Calculations on Al3AuRh2Zr3(10-10) in P-62m, No. 189 (slab thickness = 18.8 Å) with DFT (r2SCAN) yield a mean distance to the nearest neighbour of 2.668 Å, a distance between the film's outermost nuclei of 17.31 Å and a shortest distance between two atoms of 2.580 Å.

Calculations on the (101) surface of Ti2WSi2 in P4/mbm (10.6 Å film) with PET-MAD-S 1.6 (machine-learned potential) yield a surface energy of 2.76 J/m².

With DFT (LDA), we obtain for Bi substituting for Mg in MgTe in F-43m (1 in 16) (remark: doubtful: the moment doesn't fit the electron count, so bands are partly filled on this k-mesh) a net spin moment of the cell of 0.752 μB and a largest spin moment on one atom of 0.152 μB.

With DFT (LDA), we obtain for Al3PtY3Si2(10-10) in P-62m, No. 189 (slab thickness = 17.8 Å) a density of states within about 0.2 eV of the Fermi level of 0.349 states/eV per atom.

Calculations on ordered Mg0.75Zn0.25O in Cm, No. 8 with DFT-PBEsol yield a formation energy of -2.36 eV per atom.

Calculations on the (110) surface of WAg in Cmme (10.3 Å film) with hybrid DFT (HSE06) (remark: doubtful: it includes the strain energy of another functional's geometry) yield a surface energy of 1.99 J/m².

Calculations on a neutral Au vacancy (VAu) (12-fold site) in Sn2AgAu7Sb2 in C2/m, No. 12 (pure-element reservoirs, 24-atom supercell) with DFT (r2SCAN) (remark: doubtful: it includes the strain energy of another functional's geometry) yield a formation energy of 0.67 eV.

With r²SCAN+D3(BJ), we obtain for Sc2S3(001) in Fddd, No. 70 (slab thickness = 5.5 Å) an ionization energy of 5.57 eV.

With PBEsol+DMFT, we obtain for SnPd4(100) in Fdd2, No. 43 (slab thickness = 4.8 Å) a largest lasting moment of a d shell in the paramagnet of 0.027 μB, a largest instantaneous moment of a d shell of 0.663 μB and a mass enhancement of the quasiparticles of 1.050.

With r²SCAN+SOC, we obtain for a neutral vanadium vacancy (Vac_V) (6-fold site) in C14 V2Ta (36-atom supercell) a density of states within about 0.4 eV of the Fermi level of 0.988 states/eV per atom.

Calculations on Al6Cr5 in Immm, No. 71 with r²SCAN-L (remark: not the ground state) yield a magnetic moment of 1.18 μB per atom.

With hybrid DFT (HSE06), we obtain for Ga4PdSc5(101) in P4/mmm, No. 123 (slab thickness = 13.0 Å) a calculated band gap of 0.00 eV.